Calculated properties

low-density amorphous structure of InGaZnO4 at 5.24 grams per cubic centimetre, O atom (neighbours Zn at 1.92 Å (which has 4 O), In at 2.07 Å (4 O), In at 2.12 Å (4 O); 1.87 Å from the defect) at an O vacancy (charge +2; the missing O was bonded to 1 In, 1 Ga and 1 Zn; nearest metals Zn at 1.8 Å, In at 2.3 Å, Ga at 2.5 Å, Ga at 3.5 Å and In at 4.0 Å), 1 eV broadening, energies calibrated against the measured ZnO peak by r²SCAN with half a core hole (remark: not checked against measurements; a learned potential made the glass; includes a lasting rearrangement of the glass) -> X-ray absorption cross-section σ at O K-edge peak 1 of 2 1.06 Mb, σ_abs at O K-edge peak 2 of 2 0.52 Mb
amorphous In-Ga mixed oxide with a molar In-to-Ga ratio of 1:2, O atom (bonded to 2 In and 2 Ga; to 2 In and 1 Ga without the defect; 2.59 Å from the defect) at an O vacancy with one H 3.6 Å away (charge -1; as H on metal; the missing O was bonded to 1 In and 2 Ga; the metals nearest to the vacant site are In at 1.5 Å, Ga at 1.7 Å, In at 2.5 Å, Ga at 3.0 Å and Ga at 3.3 Å) by r²SCAN (remark: not checked against measurements; a learned potential made the glass; metals trap two of the electrons, and in HSE06 such forms are almost never as stable as charge +1; without the cell's charged background, about 0.2 eV higher per unit of positive charge; with the core hole its sign may differ) -> O 1s binding energy shift in the initial-state approximation, relative to the O mean in the pristine film 0.49 eV, O 1s BE shift (initial state only, same atom, defective minus pristine) 0.91 eV
reaction Mo(C6H6)2(gas) + 8 SiHCl3(gas) ⟶ MoSi2(solid) + 2 C6H6(gas) + 6 SiCl4(gas) + 4 H2(gas) by optB88-vdW//rev-vdW-DF2 (remark: this method missed its lab check, putting depositions too far uphill) -> electronic energy change of the reaction, ΔE -2.53 eV, thermodynamic driving force as ΔG of reaction at 200 °C, each gas at 1 bar -3.82 eV, thermodynamic driving force as ΔG of reaction at 300 °C, each gas at 1 bar -4.05 eV, thermodynamic driving force as ΔG of reaction at 400 °C, each gas at 1 bar -4.29 eV
vacuum-separated HfO2 (-111) slab containing 6 cation layers and constructed from the monoclinic structure (space group P21/c), 2 H2O per face per 44 Å² cell, with 2 Y substituting Hf and 1 O vacancy in the same cell, dopants in cation layer 2 by r²SCAN+rVV10 (remark: not checked against measurements; sensitive to the arrangement of H) -> vacuum-level offset of the doped film minus that of the undoped film (dopant-side face relative to the opposite face) -0.08 eV
the gas-phase dissociation Si(NH2)(NMe2)2⁺ → Si(NH2)(NMe2) + NMe2⁺ (rearranged) by ωB97M-V//ωB97X-D3(BJ) (remark: not checked against measurements) -> 0 K dissociation energy 2.58 eV
GaAl7N8 (Cm), Ir-on-Al substitution, ordered alloy, Wyckoff position 4b, coordinated by 4 N at an average distance of 1.89 Å by DD-RSH-CAM -> minimum Ir–N interatomic distance in charge state +2 1.90 Å, Ir dopant offset from the lattice site at q = +2 0.14 Å, minimum Ir–N interatomic distance in charge state +1 1.98 Å, Ir dopant offset from the lattice site at q = +1 0.17 Å, minimum Ir–N interatomic distance in charge state 0 2.03 Å, Ir dopant offset from the lattice site at q = 0 0.11 Å
alpha-molybdic anhydride, B-on-Mo substitution by HSE06 -> minimum B–O interatomic distance in charge state -1 1.31 Å, B dopant offset from the lattice site at q = -1 0.74 Å, minimum B–O interatomic distance in charge state -3 1.24 Å, B dopant offset from the lattice site at q = -3 1.13 Å
Mo(110) (clean surface), O atom (bonded to C and Ti, and to Mo of the surface; one of 4 alike) of intact adsorbed Ti(OMe)4, θ = 0.89 nm⁻² by PBEsol ΔSCF on r²SCAN+rVV10 geometries (remark: its lab check passed, but had no case like this) -> O 1s core-level binding energy relative to EF (calibrated against one experimental peak) 531.67 eV
interfacial diffusion of Sn at the Cu(111)/TaN(0001) coincidence interface with N-terminated WC-type TaN, 4:3 supercell match, relative rotation 30°, with the strain (-0.6% and -0.6%) applied to TaN by PBEsol (remark: the same calculation in r2SCAN missed its lab check; an idealized interface) -> relative stability of substitutional Sn (energy above the lowest-energy Sn state there) 0.00 eV, relative energy of the substitutional Sn–vacancy pair on Cu sites, referenced to the most stable Sn state there 0.10 eV
bare tetragonal SrTiO3(001), TiO2-ended, ordered monolayer of the phosphonic acid C12H27O3P (R-PO(OH)2 → RPO3H* + H*, R = dodecyl, H* on a surface anion), areal density 3.3 nm⁻², 1-molecule supercell by rev-vdW-DF2 (remark: this kind of calculation missed its lab check; such tilts were far too large) -> chain tilt θt away from the perpendicular to the surface 55 deg
wurtzite aluminium nitride (P63mc), Ca-on-Al substitution, charge +1, spin 1, about Cs symmetry, nucleus: Al with 4 N at 1.87 to 1.90 Å, 4.54 Å from the atom with the most spin, mean of 2 alike by PBEsol on HSE06 geometries (remark: the isotropic part lacks core polarization) -> isotropic hyperfine parameter a for ²⁷Al 0.41 MHz, ²⁷Al anisotropic hyperfine constant b (A∥ = a + 2b) 0.77 MHz
encounter complex in the gas-phase protolytic reaction of RuO(NH2)F3 with NH3 yielding RuO(NH2)2F2 and HF, singlet state by PW6B95-D3(BJ)//ωB97X-D3(BJ) (remark: not checked against measurements) -> enthalpy relative to the separated reactants at 298 K -70.1 kJ mol⁻¹
m-zirconium(IV) oxide, Sr-Nb pair (Sr_Zr–Nb_Zr), charge 0, spin 1/2, about C1 symmetry, nucleus: Nb with 7 O at 1.83 to 2.30 Å, part of the defect, 3.92 Å from the atom with the most spin by PBEsol on HSE06 geometries (remark: this charge is never the stable one) -> N↑ − N↓ in the atom's Voronoi cell 0.000 electrons
isolated Sb adatom on H-covered Si(111) (H bound 1:1 to the top-layer Si atoms) by rev-vdW-DF2 (remark: the same calculation in r2SCAN+rVV10 missed its lab check on barriers; the search for paths was incomplete; it has partly or wholly broken a bond of the surface) -> adatom migration barrier for hopping in the most favorable direction 1.507 eV
monoclinic hafnium(IV) oxide, Zr-Si pair (Zr_Hf–Si_Hf), charge +1, spin 1/2, about C1 symmetry, nucleus: Hf with 7 O at 2.02 to 2.39 Å, 2.07 Å from the atom with the most spin by PBEsol on HSE06 geometries (remark: the isotropic part lacks core polarization) -> isotropic component of the ¹⁷⁷Hf hyperfine tensor -15.6 MHz, ¹⁷⁷Hf anisotropic hyperfine parameter b (A∥ = a + 2b) -0.63 MHz
Ti2AlN (P63/mmc), Pt-on-N substitution by RPBE on r²SCAN geometries (remark: not checked against measurements) -> dissolution energy of Pt with bulk Pt and N2 as reference states 6.56 eV
O/Ir(111) at θ = 1/4 ML, fcc hollow sites, (2×2), gain peak (mostly the bend of CH bonded to two C and Ru; the 2nd highest in wavenumber of 3 such) in the infrared difference spectrum (after less before, reacting groups only, field normal to the surface, 20 cm-1 line width) of the step RuCp2 → C10H9Ru* + H* (RuCp2 dissociates at a C-H bond of a ring), slab model with a cell area of 1.0 nm² by r²SCAN+rVV10 (remark: such values missed their lab check in r2SCAN+rVV10; the product may have lower forms) -> harmonic frequency 1078 cm^-1
indium monoarsenide (F-43m), under uniaxial compression along [100], all other stress components relaxed by r²SCAN -> transverse strain perpendicular to the loading direction and to [010] at 12% compressive strain 4.8 %, transverse strain perpendicular to the loading direction and to [010] at 14% compressive strain 5.6 %, transverse strain perpendicular to the loading direction and to [010] at 16% compressive strain 6.5 %, transverse strain perpendicular to the loading direction and to [010] at 18% compressive strain 7.4 %, transverse strain perpendicular to the loading direction and to [010] at 20% compressive strain 8.3 %, transverse strain perpendicular to the loading direction and to [010] at 22% compressive strain 9.2 %
GaN (P63mc) at a doping level of 1.2×10²¹ cm⁻³ (2.78% substitution of N by F), periodic charge-neutral dopants, lattice of the undoped crystal from r2SCAN, site point group m, no spin-orbit coupling by r²SCAN (remark: not checked against measurements; another form is close in energy, and other methods may prefer it) -> CB velocity ratio (doped/undoped, corrected for zone folding, at the EF expected for 1 e⁻ per dopant) 0.63, Bloch spectral weight of the unfolded CB where EF would lie if each dopant donated one electron 55 %, F character of the conduction band at the Fermi level corresponding to one electron per dopant 2.5 %, projected weight of the undoped conduction band on the atom to be replaced, at the level one electron per dopant would reach 1.8 %
gas-phase dissociation SiF3(SMe)⁺ → SiF3 + SMe⁺ (rearranged) by ωB97M-V//ωB97X-D3(BJ) (remark: not checked against measurements) -> 0 K dissociation energy 2.15 eV
short-circuited metal-ferroelectric-metal capacitor with (001)-oriented Pca21 Hf0.5Zr0.5O2 and RuAl(110) electrodes, 8 cation planes thick, ordered alloy, CsCl-type RuAl strained to fit the film, abrupt single-domain model, polarization counted from cubic fluorite, with 1 O removed for each outermost cation at its top interface, polarized away from the top interface by PBEsol on r²SCAN+rVV10 geometries (remark: the same calculation in HSE06 missed its lab check) -> n-type SBH (polarization away from the interface) 1.25 eV, φBn at the interface where P points from the film into the electrode 1.52 eV, hole Schottky barrier height with polarization pointing away from the interface 2.81 eV, φBp at the interface where P points from the film into the electrode 2.54 eV
clean β-Si3N4(10-10) surface, C atom (bonded to 2 H, C and O) of intact adsorbed EtOH, θ = 0.76 nm⁻² by r²SCAN ΔSCF on r²SCAN+rVV10 geometries (remark: not checked against measurements; a bond of the surface opens; less sure, as electrons probably drifted into a level that the hole pulls down) -> shift in C 1s binding energy relative to C bonded to 2 H, O and C in gas-phase ethanol 1.61 eV, final-state (screening) part of the C 1s shift (relative to C bonded to 2 H, O and C in gaseous EtOH) -1.25 eV
the gas-phase dissociation Sc(OH)(OiPr)2 → Sc(OH)(OiPr) + OiPr by r²SCAN-D4//ωB97X-D3(BJ) (remark: not checked against measurements) -> dissociation energy at 0 K 4.79 eV
α-Al2O3 (R-3c), Ca on Al's site next to interstitial H, charge +2, spin 1, about C1 symmetry, nucleus: Al with 6 O at 1.80 to 2.19 Å, 2.19 Å from the atom with the most spin by PBEsol on HSE06 geometries (remark: the isotropic part lacks core polarization) -> isotropic hyperfine parameter a for ²⁷Al -6.97 MHz, ²⁷Al anisotropic hyperfine constant b (A∥ = a + 2b) 0.08 MHz
HfI4* + SiCl3* → HfI3* + SiCl3I* on the Si-terminated HfSi(210) surface, Miller indices referred to axes b < c < a by RPBE//rev-vdW-DF2 (remark: this method puts whole depositions too far uphill; an adsorbate has partly split) -> ΔE_rxn (species adsorbed separately) 0.85 eV
amorphous Ga-Zn mixed oxide with a molar Ga-to-Zn ratio of 5:1, O atom (bonded to 2 Ga and 1 Zn; 3.09 Å from the defect) at interstitial H (charge -1; as H on metal; nearest metals Ga at 1.6 Å, Ga at 2.7 Å, Ga at 3.2 Å, Ga at 3.2 Å and Zn at 3.4 Å) by LAK on r²SCAN geometries (remark: such values missed their lab check; a learned potential made the glass; usually not the lowest form at this charge; includes a lasting rearrangement of the glass) -> ¹⁷O C_Q 5.73 MHz
an O vacancy holding one H in amorphous Sn-Zn oxide (Sn:Zn = 1:1), mean over sites by HSE06 (relaxed in HSE06) + transition-state theory with r²SCAN prefactors (remark: a learned potential made the glass; not checked against measurements; only 4 of 12 sites gave a value) -> log10(k/s⁻¹) of the lowest-barrier metal-to-metal H hop at 100 °C, q = +1 -2.1, log10(k/s⁻¹) of the lowest-barrier metal-to-metal H hop at 250 °C, q = +1 2.2, log10(k/s⁻¹) of the lowest-barrier metal-to-metal H hop at 400 °C, q = +1 4.6
reaction Ni(tmeda)Cl2* + H* → Ni(tmeda)Cl* + HCl* on Ni/Si-terminated NiSi(111) precovered with 2.6 H per nm², 1.54 nm² cell, tmeda: tetramethylethylenediamine by rev-vdW-DF2 (remark: this method missed its lab check on clean surfaces' barriers; an adsorbed state may be short-lived; the layer rearranges into a higher form than its reference, and a lower one may exist) -> activation barrier with respect to the separately adsorbed reactants 1.26 eV
a shorted capacitor of wurtzite Al0.67Sc0.33N (0001) on Pt(111) and under Hf-ended HfN(111), 8 cation planes thick, ordered alloy with zigzag chains of the rarer cation, fcc Pt and rock-salt HfN strained to fit the film, abrupt single-domain model, polarized away from the top interface by r²SCAN+rVV10 (remark: not checked against measurements) -> out-of-plane polarization ratio P_mid-film/P_bulk 106 %
product complex of the gas-phase ligand exchange Al(N(CH3)2)3 + Si2H6 → AlH(N(CH3)2)2 + CH3N(CH3)SiH2SiH3, singlet state by ωB97M-V//ωB97X-D3(BJ) (remark: not checked against measurements) -> enthalpy relative to the separated reactants at 298 K -60.0 kJ mol⁻¹
H interstitial near the interfaces of Hf0.5Zr0.5O2 on SiO2 on Si(001), d = 0.6 Å into a-SiO2 from the first SiO2/Hf0.5Zr0.5O2 interface (interface 2), 1×O in the +1 state, 1×Hf in the -1 state by HSE06 (remark: one site in one model; shallow levels aren't counted; its depth differs with its charge) -> stable charge state q for EF = EV (Si) 1 e, stable charge q with the Fermi energy at the bottom of the Si conduction band -1 e
gas-phase reaction AlH(CH3)Cl + H2 → AlH2Cl + CH4 by ωB97X-D3(BJ) -> ΔSr(T = 298 K, P = 1 bar) 1.0 J/(mol K), ZPE correction to ΔH_rxn 14.6 kJ mol⁻¹